First-principles data

At the PBEsol level, Ga substituting for Ge in Mn2Ge (P63/mmc) (1 in 12) shows an a-axis length of 4.113 Å, a c of 4.982 Å, an average distance from the dopant site to its 11 nearest neighbors of 2.577 Å and a relative change in volume per atom of 0.251 %.
According to LDA, Ga2MgS2Se2 (P1) has a reciprocal of the direction-averaged inverse hole effective mass of 0.493 mₑ.
At the HSE06 level, N5Nb2Zr3 (C2/m) shows a density of states within about 0.4 eV of the Fermi energy of 0.263 states/eV per atom.
According to PBEsol, the (100) surface of LaCo2AsN (Cmcm) (3.7 Å film) has a net spin moment of 0.1 μ_B/atom.
According to PET-OMat-S (machine-learned potential), CuHf2Ni5 (Pmm2) has a volume per atom of 13 Å³/atom.
At the PBEsol level, Nb5V2CN6 (P3m1) shows a density of states within about 0.4 eV of the Fermi energy of 0.313 states/eV per atom.
According to r2SCAN, a (11-20)-oriented film of AgLaPb (about 7 Å thick, with copper in place of the outermost silver) has a work function Φ of 3.8 eV.
According to r2SCAN, Cd replacing Ag in Ag3Pt (Pm-3m) (1-in-24 replacement) has a substitution energy E_sub of -0.7 eV.
According to BEEF-vdW, Hf3S10Ti2 (C2/m) has a calculated energy band gap of 0.5 eV.
According to TM, an AsGaInSb(110) slab (P4mm) (13.4 Å thick film) has a density of states within about 0.2 eV of the Fermi energy of 0.380 states/eV per atom.
At the LDA level, the (010) surface of InBiS2 (C2/m) (3.7 Å film) shows an electron affinity χ of 4.7 eV.
At the PBEsol level, Heusler Co2GaTa shows a density of states within about 0.4 eV of the Fermi energy of 0.546 states/eV per atom and a spin polarization P close to the Fermi level of -7.26 %.